DFT results

SiO2/Si(001) stack compressed biaxially by 1.5%, Si atom (bonded to 3 Si at 2.36 to 2.38 Å; 0.0 Å from the defect's centre; 0.5 Å into the Si from the interface) at a Si dangling bond (backed by three Si) (charge -1; 0.5 Å into the Si from the interface) in a stack by PBEsol ΔSCF on HSE06 geometries (remark: atoms' shifts narrowly missed their lab check; one small model of the interface; the frozen core made Si's shifts 12% too large in test molecules) → BE(Si 2p) − mean BE(Si 2p inside defect-free Si) -1.18 eV, initial-state contribution to the Si 2p core-level shift relative to the mean line position inside the defect-free Si -1.10 eV, ΔBE(Si 2p), final-state term, w.r.t. mean line inside defect-free Si -0.08 eV
4H-SiC, Al–vacancy defect pair (Al_{Si}–V_{C}), 4H polytype, charge -1, on the C site with 4 Si at 1.88 to 1.90 Å and the Si site with 4 C at 1.88 to 1.89 Å, atom: Si with 3 C at 1.88 to 1.94 Å, 1.9 Å from the defect by r²SCAN ΔSCF (remark: such values missed their lab check; the ground state's spin is unsure; the frozen core may make Si's shifts 10 to 20% too large) → silicon 2p core-electron binding energy minus its value at the same site in the defect-free lattice -1.51 eV, Si 2p core-level shift with respect to the site-averaged pristine bulk value -1.49 eV, initial-state Si 2p binding-energy shift with respect to the corresponding site in the pristine crystal -1.03 eV, core-hole screening component of the silicon 2p XPS chemical shift vs. the same crystallographic site in the defect-free crystal -0.48 eV
HfO2/SiO2 on Si(001), Si atom (bonded to 1 O at 1.65 Å and 3 Si at 2.33 to 2.37 Å; bonded to the added O; 1.9 Å into the Si from the Si/SiO2 interface at the channel's upper face) at interstitial O (charge 0; 0.8 Å into the Si from the Si/SiO2 interface at the channel's upper face) in a stack by HSE06 ΔSCF (remark: atoms' shifts narrowly missed their lab check; one small model of the interface; the frozen core made Si's shifts 12% too large in test molecules) → BE(Si 2p) − mean BE(Si 2p inside defect-free Si) 0.68 eV
SiO2 on 4H-SiC(1-100), Si atom (bonded to 2 O at 1.64 to 1.66 Å, 1 C at 1.87 Å and 1 Si at 2.51 Å; 1.5 Å from the defect's centre; 0.4 Å into the amorphous SiO2 from the interface) at an O vacancy (charge 0; 0.3 Å into the amorphous SiO2 from the interface) in a stack by r²SCAN ΔSCF on HSE06 geometries (remark: atoms' shifts narrowly missed their lab check; one small model of the interface; the frozen core made Si's shifts 12% too large in test molecules) → Si 2p CLS vs. the same atom with the defect absent -0.77 eV
m-HfO2(001)/a-SiO2 heterostructure, Si atom (bonded to 4 O at 1.60 to 1.65 Å; 3.5 Å from the defect's centre; 4.3 Å into the amorphous SiO2 from the other interface) at interstitial H (charge +1; 6.7 Å into the amorphous SiO2 from the interface) in a stack by PBEsol ΔSCF on HSE06 geometries (remark: atoms' shifts narrowly missed their lab check; one small model of the interface; the frozen core made Si's shifts 12% too large in test molecules) → Si 2p CLS vs. the same atom with the defect absent 0.78 eV, Si 2p initial-state shift referenced to the same atom without the defect 0.79 eV, final-state contribution to the Si 2p core-level shift relative to the same atom without the defect -0.01 eV
Si4O5N2 on (001) silicon, Si atom (bonded to 1 O at 1.62 Å, 2 N at 1.70 to 1.77 Å and 1 S at 2.12 Å; bonded to the added S; 3.6 Å into the amorphous Si4O5N2 from the interface) at an N dangling bond (backed by two Si) with S in place of the N (charge 0; 4.0 Å into the amorphous Si4O5N2 from the interface) in a stack by PBEsol ΔSCF on HSE06 geometries (remark: atoms' shifts narrowly missed their lab check; one small model of the interface; the frozen core made Si's shifts 12% too large in test molecules) → Si 2p CLS vs. the same atom with the defect absent 0.02 eV, Si 2p initial-state shift referenced to the same atom without the defect 0.24 eV, final-state contribution to the Si 2p core-level shift relative to the same atom without the defect -0.22 eV
orthorhombic Hf0.5Zr0.5O2(100)/amorphous SiO2 stack, Si atom (bonded to 3 O at 1.62 to 2.17 Å and 1 H at 1.64 Å; bonded to the added H; 0.2 Å into the amorphous SiO2 from the interface) at an O vacancy with added 2 H (charge -2; 0.1 Å into the amorphous SiO2 from the interface) in a stack by PBEsol ΔSCF on HSE06 geometries (remark: atoms' shifts narrowly missed their lab check; one small model of the interface; the alloy is an ordered stand-in; the frozen core made Si's shifts 12% too large in test molecules) → silicon 2p binding energy minus its average over the interior of the amorphous SiO2 lacking the defect -2.40 eV, initial-state Si 2p CLS vs. the mean line of the defect-free a-SiO2 interior -1.16 eV, final-state shift ΔE_FS(Si 2p) vs. the mean line inside a-SiO2 without the defect -1.24 eV